Computed values

According to DFT-r2SCAN, CuCoSe₆ (P1̄, triclinic) has a reflectance (450 nm) of 41 %, a reflectance (550 nm) of 42 %, a reflectance (633 nm) of 41 % and a reflectance (650 nm) of 41 %.
According to DFT-r2SCAN, BaPdAuSn₂ (P4/nmm, tetragonal) has a reflectance (450 nm) of 43 %, a reflectance (550 nm) of 53 %, a reflectance (633 nm) of 60 % and a reflectance (650 nm) of 60 %.
At the DFT-r2SCAN level, orthorhombic Er₅Si₄ shows a reflectance (450 nm) of 43 %, a reflectance (550 nm) of 49 %, a reflectance (633 nm) of 48 % and a reflectance (650 nm) of 48 %.
At the DFT-r2SCAN level, La3YNi4 (Pmm2) shows a reflectance (450 nm) of 54 %, a reflectance (550 nm) of 57 %, a reflectance (633 nm) of 56 % and a reflectance (650 nm) of 56 %.
At the DFT-r2SCAN level, CaNiC2 (Amm2) shows a reflectance (450 nm) of 34 %, a reflectance (550 nm) of 40 %, a reflectance (633 nm) of 42 % and a reflectance (650 nm) of 42 %.
According to DFT-r2SCAN, YTiIr2Ga (I-4m2) has a reflectance (450 nm) of 52 %, a reflectance (550 nm) of 54 %, a reflectance (633 nm) of 45 % and a reflectance (650 nm) of 45 %.
At the DFT-r2SCAN level, MgGa₉Al₂ (P6/mmm, hexagonal) shows a reflectance (450 nm) of 92 %, a reflectance (550 nm) of 93 %, a reflectance (633 nm) of 93 % and a reflectance (650 nm) of 93 %.
At the DFT-r2SCAN level, V₂CoB₂ (P4/mbm, tetragonal) shows a reflectance (450 nm) of 52 %, a reflectance (550 nm) of 52 %, a reflectance (633 nm) of 55 % and a reflectance (650 nm) of 56 %.
According to DFT-r2SCAN, SrCu₄P₂ (P4₂/mnm, tetragonal) has a reflectance (450 nm) of 42 %, a reflectance (550 nm) of 48 %, a reflectance (633 nm) of 47 % and a reflectance (650 nm) of 46 %.
According to DFT-r2SCAN, YMg₁₁Ni (C2/m, monoclinic) has a reflectance (450 nm) of 75 %, a reflectance (550 nm) of 72 %, a reflectance (633 nm) of 70 % and a reflectance (650 nm) of 70 %.
According to DFT-r2SCAN, CrMn₂ZnN (P4/mmm, tetragonal) has a reflectance (450 nm) of 45 %, a reflectance (550 nm) of 50 %, a reflectance (633 nm) of 51 % and a reflectance (650 nm) of 52 %.
According to DFT-r2SCAN, Y₆SnSe₂S₃ (C2/m, monoclinic) has a reflectance (450 nm) of 32 %, a reflectance (550 nm) of 34 %, a reflectance (633 nm) of 39 % and a reflectance (650 nm) of 40 %.
According to DFT-r2SCAN, La₃YRh₈ (R3m, rhombohedral) has a reflectance (450 nm) of 54 %, a reflectance (550 nm) of 59 %, a reflectance (633 nm) of 67 % and a reflectance (650 nm) of 67 %.
According to DFT-r2SCAN, PdPtAu₆ (P4/mmm, tetragonal) has a reflectance (450 nm) of 54 %, a reflectance (550 nm) of 52 %, a reflectance (633 nm) of 60 % and a reflectance (650 nm) of 62 %.
At the DFT-r2SCAN level, Ta₁₁Ru (Immm, orthorhombic) shows a reflectance (450 nm) of 51 %, a reflectance (550 nm) of 52 %, a reflectance (633 nm) of 55 % and a reflectance (650 nm) of 56 %.
At the DFT-r2SCAN level, Hf₂NbVGe₂ (Immm, orthorhombic) shows a reflectance (450 nm) of 49 %, a reflectance (550 nm) of 53 %, a reflectance (633 nm) of 56 % and a reflectance (650 nm) of 57 %.